Simulation summary

[HISS] Zr2CoPtCu2In2 (P-4m2): cell volume per atom = 16.8 Å3/atom
[LAK] YGe2TaO8 (I-4m2), +1.5% uniaxial strain along [001]: cell volume per atom = 12.2 Å3/atom